First-principles data

Compound, Case, Functional, Remark, "Hf 4f7/2 BE (vs. E_vac of the adsorbate-free surface, one-point calibration to experiment) [eV]"
bare monoclinic-phase HfO2 (-111) substrate, "surface Hf atom (bonded to 6 O, and to O of the adsorbate; 1.3 Å below the adsorbate-free surface's top heavy atom; one of 2 alike) beside reacted HCOOH (split into CHO2 (on Hf) and H (on O)), coverage 0.76 × 10¹⁴ cm⁻²", PBEsol ΔSCF on r²SCAN+rVV10 geometries, "its lab check passed, but had no case like this; its calibration, in a metal, may not carry over; other products may be lower; less sure for a transition metal in a compound", 21.34
α-cristobalite SiO2(101) with 4.9 single silanols per nm², "Hf atom (in C6H20Hf2N3O3; bonded to 3 O, and to 2 O of the surface) of the adsorbed product of the step Hf-O-H* + Hf(NMe2)4 → Hf-O-Hf(NMe2)3* + HNMe2 (earlier: HfCl4 binds at O-H and loses Cl as HCl, then H2O replaces the grafted group's Cl with OH, releasing HCl (three times)), coverage 0.61 per nm²", r²SCAN ΔSCF on r²SCAN+rVV10 geometries, "its lab check passed, but had no case like this; its calibration, in a metal, may not carry over; the product may have lower forms; less sure, as electrons probably drifted into a level that the hole pulls down; less sure for a transition metal in a compound", 22.43